DFT results

crystal & system & functional & remark & result \\
\hline
gaseous ZrCp2Cl2 & - & PBE0-D3(BJ) & - & closest Zr-C separation between the central atom and its ligands 2.493 Å; largest Zr-C separation between central Zr and a ligand C 2.534 Å; distance from the central Zr to the ligand Cl atom 2.417 Å; IAO charge on the central Zr 1.25 e; Bader charge of the central Zr atom 2.18 e \\
cyclo[CH2CH2CH2CHCH] adsorbed on Si-terminated C49-TiSi2(021) (axes a < c < b) & - & detailed balance with unit sticking on optB88-vdW//rev-vdW-DF2 & the same calculation in rev-vdW-DF2 missed its lab check on binding energies & log10 of the desorption rate constant in s⁻¹ at 200 °C 5.4; log10 of the desorption rate constant in s⁻¹ at 300 °C 7.6; log10 of the desorption rate constant in s⁻¹ at 400 °C 9.1 \\
one Ni atom on defect-free freestanding single-layer 1T-PtS$_2$ & adsorbed state, 48-atom supercell of the sheet & r2SCAN+rVV10 & - & energy of the highest occupied state referenced to the atom-side vacuum level -5.52 eV; lowest unoccupied eigenvalue aligned to the electrostatic vacuum potential on the atom's side -4.68 eV \\
annealed fcc Ir(100) surface with 4.2 randomly deposited O atoms per nm² & 2 structures sampled and averaged, surface repeat unit of 118 Å² & r2SCAN + Boltzmann transport & this method missed its lab check & drift-momentum loss fraction 1 − p on electron scattering (specular = 0) 0.691; thickness-normalized surface resistivity contribution, Δρ·t per surface, thick film 5.12 μΩ cm nm \\